Relaxed structures from a DFT study of interstitial Li at the P core of the 90° Shockley partial in InP (F-43m)

They can include metastable forms and reference structures, such as a clean host or a free molecule. Learned potentials proposed many of the starting structures, and made any amorphous part.

The host after the guest has left (288 In and 288 P atoms), relaxed in r2SCAN:
576
Lattice="20.4103 -20.5032 0.021 22.9027 20.5032 -0.0398 0 0 16.707" pbc="T T T"
P 21.231 -17.539 0.025
In 23.628 -16.685 0.023
P 16.302 -14.084 0.023
P 23.514 -14.129 0.013
In 18.72 -13.247 0.021
P 18.671 -10.688 0.015
P 11.443 -10.631 0.026
In 21.083 -9.856 0.01
P 21.096 -7.299 0.012
In 23.502 -6.474 0.006
In 8.953 -6.371 0.024
In 16.337 -6.387 0.004
P 23.578 -3.918 0.016
P 37.627 -3.856 0.048
P 8.853 -3.818 0.026
P 16.48 -3.835 0
In 25.972 -3.135 0.049
In 3.962 -2.995 0.018
In 18.923 -2.986 0.002
P 19.382 -0.455 -0.007
P 39.634 -0.433 0.02
In 1.118 0.41 0.022
P 22.108 2.98 -0.006
P 36.904 3.002 0.013
In 24.536 3.831 0.01
In 17.397 3.905 -0.003
In 39.328 3.859 -0.007
P 17.454 6.449 -0.003
P 24.631 6.389 -0.01
P 31.967 6.404 0.025
In 19.845 7.285 -0.01
In 34.376 7.301 -0.002
P 19.846 9.837 -0.009
P 27.07 9.801 -0.018
In 15.037 10.647 0.008
In 22.245 10.685 -0.017
In 29.487 10.669 0.003
P 14.984 13.2 0.041
P 22.181 13.243 -0.017
P 29.445 13.232 -0.011
In 17.358 14.086 0.007
In 24.589 14.09 -0.022
P 24.451 16.646 -0.027
In 19.595 17.519 -0.002
In 32.899 -3.036 0.125
P 3.541 -0.457 0.083
In 8.194 0.393 0.05
In 37.204 0.45 0.052
In 32.042 3.845 0.058
In 14.558 0.597 0.201
P 26.616 -0.647 0.306
P 32.552 -0.484 0.333
P 28.639 -0.662 1.265
In 12.07 0.591 1.475
P 12.75 -3.72 1.94
In 29.316 -3.145 1.882
P 31.837 -7.359 2.044
In 12.671 -6.297 2.041
P 11.448 3.035 2.022
In 28.249 3.753 1.983
In 6.773 3.876 2.044
In 13.807 3.943 2.05
P 28.282 6.334 2.035
In 9.082 7.261 2.031
P 17.643 -17.508 2.119
In 20.053 -16.666 2.117
P 19.92 -14.114 2.109
P 27.099 -14.081 2.073
In 22.325 -13.281 2.104
In 15.097 -13.215 2.12
P 22.261 -10.73 2.099
P 29.457 -10.7 2.068
P 15.059 -10.649 2.107
In 24.659 -9.904 2.097
In 31.864 -9.899 2.069
In 10.224 -9.763 2.123
In 17.483 -9.811 2.109
P 24.643 -7.362 2.097
P 17.507 -7.25 2.112
P 10.231 -7.178 2.112
In 27.053 -6.616 2.092
In 19.929 -6.416 2.107
In 34.192 -6.438 2.136
P 27.026 -4.094 2.119
P 20.051 -3.857 2.117
P 5.223 -3.83 2.118
In 22.466 -3.001 2.115
In 36.44 -2.973 2.137
In 15.274 -2.925 2.068
P 22.822 -0.454 2.119
P 15.917 -0.442 2.122
In 4.792 0.414 2.149
In 18.289 0.426 2.109
In 40.874 0.446 2.069
P 25.759 2.93 2.071
P 4.408 2.96 2.087
P 18.53 2.982 2.084
In 20.924 3.848 2.086
In 35.697 3.854 2.126
P 21.022 6.406 2.078
P 35.581 6.416 2.09
P 13.855 6.478 2.074
In 30.711 7.216 2.115
In 16.256 7.274 2.084
In 23.425 7.266 2.072
P 16.246 9.823 2.089
P 23.448 9.826 2.073
P 30.72 9.801 2.091
In 18.637 10.674 2.078
In 25.86 10.679 2.068
P 18.576 13.228 2.077
P 25.815 13.241 2.07
In 20.967 14.086 2.072
In 28.23 14.114 2.08
P 20.826 16.642 2.064
In 23.22 17.498 2.061
P 22.862 20.046 2.067
P 34.087 -3.873 2.205
In 7.646 -2.924 2.153
P 35.997 -0.427 2.174
In 25.213 0.407 2.178
P 33.266 2.958 2.194
P 7.245 -0.387 2.269
In 33.519 0.42 2.494
In 28.711 0.386 3.749
P 12.337 -0.424 3.866
P 30.57 -3.99 3.961
In 30.629 -6.532 4.1
In 11.643 -2.885 4.1
In 37.341 0.477 4.128
P 29.42 2.863 4.076
P 14.946 2.973 4.123
In 24.54 3.844 4.146
In 10.287 3.926 4.122
P 10.276 6.469 4.122
In 27.065 7.245 4.121
P 27.095 9.819 4.146
P 21.245 -17.533 4.206
In 23.647 -16.681 4.203
P 16.321 -14.076 4.204
P 23.523 -14.127 4.193
In 25.919 -13.279 4.183
In 18.736 -13.239 4.201
P 11.425 -10.675 4.206
P 18.685 -10.683 4.194
P 25.864 -10.729 4.181
In 28.267 -9.916 4.174
In 13.839 -9.764 4.187
In 21.096 -9.845 4.191
P 28.252 -7.379 4.181
P 21.117 -7.288 4.19
P 13.852 -7.182 4.165
In 16.299 -6.366 4.198
In 23.52 -6.44 4.185
In 9.029 -6.241 4.203
P 23.623 -3.884 4.196
P 37.682 -3.877 4.171
P 16.406 -3.803 4.207
P 9.065 -3.637 4.212
In 3.937 -3.005 4.198
In 18.865 -2.97 4.201
In 26.02 -3.047 4.189
P 3.551 -0.461 4.195
P 26.373 -0.502 4.232
P 39.738 -0.431 4.166
In 1.148 0.419 4.18
In 14.732 0.401 4.203
In 21.724 0.443 4.239
P 22.111 2.983 4.172
P 36.946 3.013 4.201
P 7.896 3.091 4.154
In 17.334 3.832 4.166
In 39.36 3.874 4.178
P 31.913 6.29 4.21
P 17.424 6.392 4.168
P 24.638 6.404 4.153
In 34.327 7.243 4.178
In 12.67 7.29 4.163
In 19.819 7.251 4.165
P 12.649 9.832 4.153
P 19.832 9.808 4.162
In 15.045 10.659 4.169
In 22.231 10.668 4.162
In 29.512 10.719 4.166
P 14.998 13.209 4.179
P 22.173 13.226 4.159
P 29.511 13.3 4.162
In 17.381 14.071 4.163
In 24.578 14.078 4.157
P 24.435 16.634 4.154
In 19.639 17.516 4.155
In 32.893 -3.099 4.325
P 19.316 -0.437 4.265
In 31.936 3.685 4.258
In 8.373 0.572 4.398
P 32.362 -0.599 4.885
P 30.217 -0.595 5.613
In 10.86 0.58 5.665
In 29.605 -3.083 6.096
P 31.825 -7.298 6.216
P 27.217 -3.903 6.25
P 36.225 -0.477 6.183
In 40.917 0.443 6.249
P 11.457 3.028 6.185
P 25.717 2.985 6.247
In 28.173 3.808 6.15
In 13.845 3.855 6.228
P 13.854 6.413 6.231
P 28.261 6.374 6.213
In 9.087 7.255 6.226
In 23.424 7.255 6.244
P 23.442 9.815 6.249
In 25.857 10.661 6.236
P 18.582 13.207 6.243
P 25.804 13.222 6.243
In 28.217 14.092 6.244
P 20.835 16.637 6.244
P 17.65 -17.512 6.31
In 20.061 -16.66 6.301
P 19.932 -14.103 6.291
P 27.102 -14.085 6.285
In 22.339 -13.258 6.284
In 15.092 -13.218 6.285
P 15.057 -10.653 6.271
P 22.292 -10.699 6.278
P 29.466 -10.702 6.265
In 10.22 -9.767 6.289
In 17.483 -9.816 6.279
In 24.691 -9.844 6.263
In 31.852 -9.848 6.251
P 17.517 -7.257 6.271
P 24.712 -7.288 6.266
P 10.227 -7.182 6.289
In 27.114 -6.46 6.256
In 34.226 -6.501 6.303
In 19.938 -6.413 6.276
In 12.665 -6.3 6.277
P 34.162 -3.956 6.346
P 5.199 -3.859 6.278
P 20.072 -3.857 6.275
P 12.733 -3.717 6.285
In 22.487 -2.988 6.283
In 36.503 -3.032 6.253
In 7.611 -2.932 6.278
In 15.234 -2.91 6.32
P 7.003 -0.444 6.334
P 22.916 -0.45 6.297
In 4.633 0.408 6.322
In 18.107 0.44 6.344
In 25.312 0.452 6.317
P 4.4 2.966 6.279
P 18.506 2.981 6.264
In 20.914 3.843 6.258
In 35.687 3.849 6.291
In 6.775 3.868 6.271
P 21.016 6.402 6.256
P 35.577 6.409 6.267
In 30.691 7.237 6.262
In 16.245 7.257 6.254
P 16.241 9.81 6.253
P 30.712 9.816 6.255
In 18.638 10.654 6.251
In 20.972 14.079 6.251
In 23.228 17.502 6.25
P 22.918 20.058 6.254
P 15.655 -0.375 6.438
P 33.269 2.91 6.381
In 33.896 0.423 6.707
P 10.591 -0.436 8.049
In 29.126 0.424 7.969
P 30.769 -3.846 8.243
P 29.423 2.958 8.227
In 28.286 -9.833 8.342
P 28.305 -7.277 8.343
P 13.89 -7.229 8.341
In 30.697 -6.42 8.309
P 23.692 -3.851 8.348
P 37.68 -3.926 8.336
In 26.099 -2.974 8.32
In 11.267 -2.905 8.277
P 39.768 -0.457 8.34
P 26.644 -0.447 8.277
In 37.378 0.397 8.256
P 7.954 2.968 8.337
P 15.03 3.107 8.342
In 10.314 3.88 8.284
In 24.521 3.854 8.34
P 10.274 6.427 8.306
P 24.623 6.407 8.342
P 17.457 6.455 8.349
In 27.048 7.24 8.313
In 12.667 7.256 8.31
P 12.648 9.801 8.301
P 19.845 9.835 8.349
P 27.066 9.803 8.33
In 15.045 10.627 8.347
In 22.247 10.676 8.345
In 29.483 10.669 8.346
P 22.18 13.235 8.346
P 29.441 13.233 8.341
In 17.385 14.029 8.333
In 24.589 14.082 8.339
P 24.452 16.639 8.341
In 19.633 17.488 8.335
P 21.247 -17.532 8.392
In 23.641 -16.67 8.385
P 16.3 -14.089 8.379
P 23.532 -14.11 8.372
In 18.72 -13.241 8.377
In 25.914 -13.216 8.355
P 11.424 -10.666 8.382
P 18.683 -10.679 8.369
P 25.883 -10.666 8.354
In 13.848 -9.798 8.365
In 21.098 -9.832 8.364
P 21.134 -7.27 8.363
In 8.949 -6.37 8.379
In 16.327 -6.394 8.365
In 23.543 -6.413 8.353
P 8.849 -3.816 8.383
P 16.473 -3.84 8.363
In 3.963 -2.999 8.381
In 18.913 -2.984 8.371
P 19.366 -0.451 8.373
In 1.146 0.417 8.415
In 8.197 0.393 8.408
In 21.767 0.441 8.374
P 36.912 2.938 8.367
P 22.1 2.986 8.353
In 31.899 3.779 8.388
In 17.405 3.909 8.359
In 39.322 3.855 8.356
P 31.904 6.356 8.358
In 19.852 7.282 8.352
In 34.326 7.255 8.351
P 14.998 13.173 8.371
In 33.184 -3.103 8.531
P 3.559 -0.459 8.455
In 14.569 0.597 8.579
P 33.954 -0.644 9.149
In 12.075 0.589 9.838
P 35.968 -0.626 10.143
P 30.033 -0.492 10.157
P 12.755 -3.715 10.296
In 29.613 -3.033 10.337
P 27.099 -14.077 10.428
P 22.292 -10.695 10.449
P 29.452 -10.695 10.426
In 31.858 -9.906 10.408
In 24.691 -9.835 10.444
P 31.831 -7.367 10.383
P 24.717 -7.278 10.439
In 27.116 -6.434 10.423
In 12.672 -6.293 10.395
P 27.22 -3.874 10.408
In 36.51 -3.137 10.442
In 22.523 -2.98 10.433
In 15.28 -2.918 10.431
P 22.979 -0.441 10.44
In 25.419 0.433 10.386
P 4.413 2.961 10.447
P 11.451 3.033 10.375
P 25.747 2.976 10.417
In 35.569 3.722 10.429
In 28.199 3.813 10.355
In 6.776 3.88 10.399
In 13.809 3.947 10.401
P 35.527 6.32 10.427
P 21.029 6.405 10.447
P 28.27 6.378 10.399
P 13.856 6.481 10.42
In 9.079 7.266 10.384
In 16.258 7.275 10.437
In 23.438 7.253 10.449
P 16.243 9.821 10.444
P 23.449 9.816 10.44
P 30.718 9.817 10.437
In 18.636 10.67 10.439
In 25.863 10.668 10.429
P 18.568 13.224 10.444
P 25.813 13.233 10.432
In 20.962 14.079 10.435
In 28.228 14.109 10.436
P 20.816 16.635 10.437
In 23.211 17.494 10.426
P 22.842 20.043 10.441
P 17.647 -17.515 10.474
In 20.056 -16.658 10.475
P 19.929 -14.103 10.462
In 15.048 -13.265 10.465
In 22.335 -13.253 10.456
P 15.045 -10.685 10.457
In 10.224 -9.76 10.473
In 17.471 -9.826 10.459
P 17.516 -7.258 10.462
P 10.233 -7.175 10.464
In 34.223 -6.578 10.514
In 19.941 -6.409 10.452
P 5.22 -3.834 10.48
P 20.097 -3.847 10.459
In 7.642 -2.926 10.511
P 15.943 -0.436 10.498
In 4.795 0.415 10.52
In 18.322 0.43 10.505
In 40.847 0.437 10.458
P 33.056 2.89 10.521
P 18.544 2.988 10.45
In 20.943 3.845 10.462
In 30.7 7.238 10.452
P 34.171 -4.047 10.636
P 7.247 -0.388 10.628
In 32.337 0.424 10.787
P 12.341 -0.422 12.227
In 28.87 0.44 12.225
P 30.621 -4.087 12.408
P 16.292 -14.109 12.547
P 23.519 -14.124 12.543
In 18.712 -13.255 12.546
In 25.913 -13.272 12.532
P 18.682 -10.694 12.541
P 25.856 -10.719 12.529
In 28.25 -9.89 12.517
In 13.845 -9.761 12.535
In 21.095 -9.844 12.537
P 21.133 -7.283 12.533
P 28.231 -7.346 12.517
P 13.864 -7.177 12.514
In 30.642 -6.61 12.48
In 16.313 -6.361 12.545
In 23.536 -6.42 12.525
P 23.675 -3.861 12.52
In 18.905 -2.96 12.542
In 26.081 -3.013 12.501
In 11.645 -2.883 12.454
P 26.513 -0.468 12.524
P 39.538 -0.444 12.47
In 37.056 0.415 12.451
P 29.407 2.943 12.455
P 14.946 2.981 12.476
P 22.149 2.97 12.547
P 36.869 2.967 12.506
P 7.898 3.087 12.506
In 17.334 3.84 12.522
In 24.58 3.807 12.548
In 39.308 3.833 12.506
In 10.287 3.921 12.473
P 17.422 6.4 12.526
P 24.658 6.377 12.531
P 10.275 6.462 12.47
In 27.078 7.241 12.51
In 34.336 7.247 12.518
In 12.667 7.282 12.509
In 19.817 7.258 12.527
P 12.645 9.821 12.495
P 19.826 9.817 12.529
P 27.099 9.815 12.513
In 15.049 10.623 12.545
In 22.229 10.669 12.524
In 29.515 10.718 12.523
P 22.165 13.228 12.526
P 29.514 13.299 12.516
In 17.369 14.061 12.538
In 24.572 14.077 12.517
P 24.425 16.633 12.519
In 19.604 17.516 12.516
P 21.245 -17.535 12.56
In 23.645 -16.679 12.556
P 11.433 -10.672 12.551
In 9.031 -6.24 12.555
P 37.651 -3.883 12.582
P 16.438 -3.796 12.555
P 9.067 -3.636 12.565
In 3.929 -3.007 12.556
P 3.528 -0.464 12.556
P 19.44 -0.436 12.624
In 1.118 0.414 12.554
In 14.733 0.408 12.56
In 21.899 0.414 12.603
In 31.893 3.788 12.605
P 31.906 6.361 12.563
P 15.002 13.163 12.588
In 32.934 -3.176 12.682
In 8.378 0.569 12.754
P 32.314 -0.678 13.153
P 30.282 -0.677 14.035
In 10.861 0.58 14.023
In 29.554 -3.149 14.479
P 11.455 3.028 14.538
P 17.617 -17.521 14.641
In 20.036 -16.676 14.642
P 19.915 -14.117 14.637
P 27.095 -14.092 14.631
In 22.323 -13.27 14.632
In 15.098 -13.215 14.634
P 22.277 -10.711 14.628
P 29.454 -10.713 14.598
P 15.064 -10.649 14.618
In 24.676 -9.854 14.614
In 31.855 -9.898 14.609
In 10.232 -9.757 14.636
In 17.488 -9.814 14.626
P 31.822 -7.36 14.594
P 17.527 -7.254 14.618
P 24.69 -7.298 14.617
P 10.236 -7.174 14.639
In 27.088 -6.458 14.605
In 19.949 -6.411 14.619
In 12.675 -6.292 14.625
P 5.202 -3.862 14.629
P 20.101 -3.852 14.616
P 27.146 -3.892 14.625
P 12.745 -3.71 14.634
In 22.524 -2.988 14.614
In 7.612 -2.933 14.63
P 36.087 -0.468 14.639
In 40.756 0.42 14.589
P 4.399 2.962 14.628
P 18.511 2.981 14.612
In 20.92 3.838 14.611
In 28.267 3.8 14.584
In 6.774 3.863 14.62
In 13.841 3.86 14.58
In 35.673 3.856 14.622
P 13.849 6.417 14.585
P 21.019 6.398 14.609
P 28.29 6.37 14.605
P 35.585 6.418 14.609
In 9.08 7.247 14.569
In 23.429 7.245 14.605
In 16.241 7.255 14.616
In 30.71 7.26 14.645
P 16.241 9.806 14.633
P 23.446 9.807 14.605
P 30.721 9.833 14.618
In 18.629 10.674 14.617
In 25.859 10.66 14.596
P 18.565 13.232 14.63
P 25.806 13.221 14.598
In 20.955 14.097 14.61
In 28.22 14.089 14.598
P 20.803 16.658 14.612
In 23.2 17.513 14.604
P 22.806 20.061 14.594
In 34.198 -6.5 14.684
In 36.437 -3.025 14.662
In 15.25 -2.905 14.661
P 23.116 -0.466 14.702
P 7.001 -0.446 14.684
In 4.632 0.405 14.669
In 18.142 0.434 14.665
In 25.585 0.417 14.727
P 25.811 2.964 14.663
P 33.26 2.958 14.676
P 34.101 -3.952 14.774
P 15.681 -0.37 14.779
In 33.73 0.441 14.965
P 10.584 -0.44 16.399
In 30.259 0.454 16.372
P 30.599 -4.013 16.613
In 11.27 -2.907 16.626
P 29.628 2.94 16.614
In 10.312 3.882 16.636
In 25.899 -13.247 16.704
P 25.853 -10.704 16.704
In 28.258 -9.898 16.683
In 13.867 -9.777 16.714
P 28.237 -7.357 16.685
P 13.899 -7.213 16.69
In 30.63 -6.551 16.676
In 21.785 0.434 16.684
P 7.953 2.968 16.688
P 15.023 3.108 16.692
P 10.271 6.429 16.654
In 12.668 7.25 16.672
In 27.053 7.238 16.68
P 12.649 9.793 16.67
